First-principles data

[ωB97X-D3(BJ)] InClI2···HI precursor complex on the gas-phase protolysis pathway to InI3 + HCl, singlet state: interatomic distance R(In-Cl) for the bond cleaved during the reaction = 2.32 angstrom, bond order (Mayer) of the In–Cl bond broken on going from reactants to products = 0.98, interatomic distance R(H-I) for the bond cleaved during the reaction = 1.61 angstrom, bond order (Mayer) of the H–I bond broken on going from reactants to products = 0.96, d(In–I) for the bond formed by the reaction = 2.97 angstrom, bond order (Mayer) of the In–I bond formed on going from reactants to products = 0.36
[ωB97X-D3(BJ)] gas-phase formation of InBrCl2 and BBr2Cl from InCl3 and BBr3 via ligand exchange: length of the first reactant's indium–chlorine bond undergoing reaction = 2.28 angstrom, Mayer bond order in reactant 1 of the In–Cl bond involved in the reaction = 1.06, In Hirshfeld charge (first reactant) = 0.67 e, B–Br interatomic distance for the bond undergoing reaction in the second reactant = 1.89 angstrom, BO_Mayer(B–Br) of the reacting bond in reactant 2 = 1.38, Hirshfeld charge of the boron atom in the second reactant = 0.09 e